compound, space group, method, remark, result
HfIr₂Ga, I4/mmm, MACE-MPA-0 (machine-learned potential), -, elastic constant C44 82.45 GPa; Poisson's ratio (Hill average) 0.353; longitudinal speed of sound in a polycrystal 4.384 km/s; transverse speed of sound in a polycrystal 2.092 km/s; elastic Debye temperature 279.5 K
ordered Cd₀.₆Zn₀.₄S₀.₈Se₀.₂, R3m, Stillinger-Weber (force field), -, elastic constant C44 31.51 GPa; Poisson's ratio (Hill average) 0.288; longitudinal speed of sound in a polycrystal 5.028 km/s; transverse speed of sound in a polycrystal 2.744 km/s; elastic Debye temperature 319.9 K
AgCu₂I₄, P-42m, HSE06, -, elastic constant C44 8.59 GPa; Poisson's ratio (Hill average) 0.358; longitudinal speed of sound in a polycrystal 2.291 km/s; transverse speed of sound in a polycrystal 1.077 km/s; elastic Debye temperature 112.3 K
YNi₂Cu₄, I4/mmm, SevenNet-l3i5 (machine-learned potential), -, elastic constant C44 34.32 GPa; Poisson's ratio (Hill average) 0.352; longitudinal speed of sound in a polycrystal 4.702 km/s; transverse speed of sound in a polycrystal 2.249 km/s; elastic Debye temperature 314.0 K
ordered Mg₀.₂Zn₀.₈Te₀.₈S₀.₂, I-4, PET-MAD-S 1.6 (machine-learned potential), -, elastic constant C44 30.65 GPa; Poisson's ratio (Hill average) 0.298; longitudinal speed of sound in a polycrystal 3.950 km/s; transverse speed of sound in a polycrystal 2.120 km/s; elastic Debye temperature 234.0 K
InGa₂B₂P₅, R3m, PBEsol, -, elastic constant C44 51.96 GPa; Poisson's ratio (Hill average) 0.258; Vickers hardness (empirical estimate) 8.237 GPa; longitudinal speed of sound in a polycrystal 6.386 km/s; transverse speed of sound in a polycrystal 3.648 km/s; elastic Debye temperature 465.3 K
Nb4AlSiN2, P-6m2, PET-MAD-S 1.6 (machine-learned potential), -, elastic constant C44 146.6 GPa; Poisson's ratio (Hill average) 0.278; longitudinal speed of sound in a polycrystal 6.981 km/s; transverse speed of sound in a polycrystal 3.873 km/s; elastic Debye temperature 536.8 K
CuZnAs, P6₃mc, HSE06, -, elastic constant C44 20.36 GPa; Poisson's ratio (Hill average) 0.315; longitudinal speed of sound in a polycrystal 4.336 km/s; transverse speed of sound in a polycrystal 2.252 km/s; elastic Debye temperature 285.5 K
TaV₂SiC₄, P3m1, PET-OMAD-S (machine-learned potential), -, elastic constant C44 54.52 GPa; Poisson's ratio (Hill average) 0.337; longitudinal speed of sound in a polycrystal 6.944 km/s; transverse speed of sound in a polycrystal 3.445 km/s; elastic Debye temperature 507.4 K
RbK₂LaI₆, R3, MACE-MPA-0 (machine-learned potential), -, elastic constant C44 3.51 GPa; Poisson's ratio (Hill average) 0.374; longitudinal speed of sound in a polycrystal 1.923 km/s; transverse speed of sound in a polycrystal 0.864 km/s; elastic Debye temperature 77.14 K
ZnSbAs, P3m1, PET-OMAD-S (machine-learned potential), -, elastic constant C44 38.78 GPa; Poisson's ratio (Hill average) 0.303; longitudinal speed of sound in a polycrystal 3.743 km/s; transverse speed of sound in a polycrystal 1.991 km/s; elastic Debye temperature 239.8 K
Na₂InAsI₆, R3, PET-OMAD-S (machine-learned potential), -, elastic constant C44 8.68 GPa; Poisson's ratio (Hill average) 0.348; longitudinal speed of sound in a polycrystal 2.258 km/s; transverse speed of sound in a polycrystal 1.091 km/s; elastic Debye temperature 108.7 K
Sc₄In₂AlN₇, R3m, PET-MAD-S 1.6+D3(BJ) (machine-learned potential), -, elastic constant C44 126.5 GPa; Poisson's ratio (Hill average) 0.231; longitudinal speed of sound in a polycrystal 8.357 km/s; transverse speed of sound in a polycrystal 4.945 km/s; elastic Debye temperature 731.6 K
Ca₂BaTe₃, P-3m1, PET-OMAD-S (machine-learned potential), -, elastic constant C44 28.65 GPa; Poisson's ratio (Hill average) 0.249; longitudinal speed of sound in a polycrystal 3.636 km/s; transverse speed of sound in a polycrystal 2.102 km/s; elastic Debye temperature 213.4 K
RbLaPbF₆, P3, SevenNet-0 (machine-learned potential), -, elastic constant C44 19.56 GPa; Poisson's ratio (Hill average) 0.314; longitudinal speed of sound in a polycrystal 3.578 km/s; transverse speed of sound in a polycrystal 1.863 km/s; elastic Debye temperature 242.2 K
MoPt₃, P4/mmm, PET-OMAD-S (machine-learned potential), -, elastic constant C44 100.8 GPa; Poisson's ratio (Hill average) 0.331; longitudinal speed of sound in a polycrystal 4.641 km/s; transverse speed of sound in a polycrystal 2.333 km/s; elastic Debye temperature 316.2 K
AlRu₂B₂, P4/mbm, MACE-MPA-0 (machine-learned potential), doubtful: it relaxed to a cell whose proportions differ from the given one's by over 8%, elastic constant C44 115.2 GPa; Poisson's ratio (Hill average) 0.353
Sn₅Ge₄Si₃, P3m1, GFN1-xTB (tight binding), -, elastic constant C44 17.04 GPa; Poisson's ratio (Hill average) 0.358; Vickers hardness (empirical estimate) 2.756 GPa; longitudinal speed of sound in a polycrystal 4.098 km/s; transverse speed of sound in a polycrystal 1.925 km/s; elastic Debye temperature 214.5 K
Cu₂ZnPbS₄, I-42m, PET-OMAD-S (machine-learned potential), -, elastic constant C44 34.46 GPa; Poisson's ratio (Hill average) 0.343; longitudinal speed of sound in a polycrystal 4.329 km/s; transverse speed of sound in a polycrystal 2.118 km/s; elastic Debye temperature 260.4 K
LuGaAl2O6, R3m, MACE-MPA-0 (machine-learned potential), -, elastic constant C44 112.4 GPa; Poisson's ratio (Hill average) 0.310; longitudinal speed of sound in a polycrystal 7.091 km/s; transverse speed of sound in a polycrystal 3.721 km/s; elastic Debye temperature 561.5 K
MoSiN2, P3m1, PET-MAD-S 1.6 (machine-learned potential), -, elastic constant C44 164.2 GPa; Poisson's ratio (Hill average) 0.251; longitudinal speed of sound in a polycrystal 9.813 km/s; transverse speed of sound in a polycrystal 5.660 km/s; elastic Debye temperature 857.9 K
ordered Mg₀.₄Cd₀.₆S₀.₄Se₀.₆, R3m, PET-OMAD-S (machine-learned potential), -, elastic constant C44 12.86 GPa; Poisson's ratio (Hill average) 0.372; longitudinal speed of sound in a polycrystal 4.037 km/s; transverse speed of sound in a polycrystal 1.824 km/s; elastic Debye temperature 207.0 K
Cu2As, Fm-3m, r²SCAN, -, elastic constant C44 45.05 GPa; Poisson's ratio (Hill average) 0.373; longitudinal speed of sound in a polycrystal 4.551 km/s; transverse speed of sound in a polycrystal 2.050 km/s; elastic Debye temperature 278.2 K
CoPdSi4, R-3m, PET-OMat-S (machine-learned potential), -, elastic constant C44 49.46 GPa; Poisson's ratio (Hill average) 0.357; longitudinal speed of sound in a polycrystal 6.108 km/s; transverse speed of sound in a polycrystal 2.881 km/s; elastic Debye temperature 396.7 K
Ta8Al, I4/mmm, EAM (force field), -, elastic constant C44 74.37 GPa; Poisson's ratio (Hill average) 0.338
PdGeTe, F-43m, AM05, -, elastic constant C44 16.66 GPa; Poisson's ratio (Hill average) 0.392; longitudinal speed of sound in a polycrystal 3.876 km/s; transverse speed of sound in a polycrystal 1.633 km/s; elastic Debye temperature 196.6 K
Ba₃MgO₄, R-3c, PBEsol, -, elastic constant C44 34.51 GPa; highest zone-centre vibration of the computed cell 629.6 cm⁻¹; Poisson's ratio (Hill average) 0.315; longitudinal speed of sound in a polycrystal 4.595 km/s; transverse speed of sound in a polycrystal 2.388 km/s; elastic Debye temperature 301.8 K
CaLaCuGa, F-43m, HSEsol, -, elastic constant C44 35.70 GPa; Poisson's ratio (Hill average) 0.274; longitudinal speed of sound in a polycrystal 4.056 km/s; transverse speed of sound in a polycrystal 2.262 km/s; elastic Debye temperature 259.2 K
ordered HgSn₀.₅Ge₀.₅P₂, I-4, PBEsol, -, elastic constant C44 44.94 GPa; Poisson's ratio (Hill average) 0.292; longitudinal speed of sound in a polycrystal 4.279 km/s; transverse speed of sound in a polycrystal 2.319 km/s; elastic Debye temperature 268.8 K
KSnP, R3m, MACE-MPA-0 (machine-learned potential), -, elastic constant C44 16.52 GPa; Poisson's ratio (Hill average) 0.238; longitudinal speed of sound in a polycrystal 3.988 km/s; transverse speed of sound in a polycrystal 2.338 km/s; elastic Debye temperature 249.7 K
Sc₂TiZnN, P4/mmm, PET-OMat-S (machine-learned potential), -, elastic constant C44 80.55 GPa; Poisson's ratio (Hill average) 0.212; longitudinal speed of sound in a polycrystal 7.131 km/s; transverse speed of sound in a polycrystal 4.312 km/s; elastic Debye temperature 563.7 K
LiTaIrAl, F-43m, PBEsol, -, elastic constant C44 145.9 GPa; Poisson's ratio (Hill average) 0.266; longitudinal speed of sound in a polycrystal 5.285 km/s; transverse speed of sound in a polycrystal 2.986 km/s; elastic Debye temperature 408.1 K